Crystal; Symmetry; Theory; Result; measured
ErMoB3; P21/m; PBE; "density 8.44 g/cm³; energy above competing phases 66 meV/atom; states at Fermi level 0.34 per eV per atom"; -
hexagonal Co1 La1 Ni4; P6/mmm, hexagonal; r2SCAN; formation energy -0.1 eV per atom; Co1 La1 Ni4 (CaCu5 type, P6/mmm): formation enthalpy -147.3 kJ/mol (298 K)
triclinic Cl6 Gd1 La1; P-1, triclinic; r2SCAN; volume 26 Å³ per atom; -
Ca2PbIrO6; Pc; r2SCAN; "density 7.20 g/cm³; cohesive energy 5.06 eV/atom"; -